## Al₂B₃As₅ in Cm, no. 8
PBEsol results
remark: doubtful
electron band mass: 0.33 m0